According to DFT-HSE06, C dangling bond back-bonded to three C atoms near the SiO₂/diamond(111) interface (0.9 Å into the diamond from interface 1) (remark: one site in one model; this method failed its lab check on Si and SiC) has a vertical level above valence band of diamond (charge 0 to -1) of 3.54 eV, an E(q = -1, geometry of q = 0) − E(q = -1, relaxed geometry) of 0.32 eV, a vertical level above valence band of diamond (charge -1 to 0) of 2.85 eV, an E(q = 0, geometry of q = -1) − E(q = 0, relaxed geometry) of 0.36 eV and a configuration-coordinate difference ΔQ between the 0 and -1 charge states of 0.7 amu^½ Å.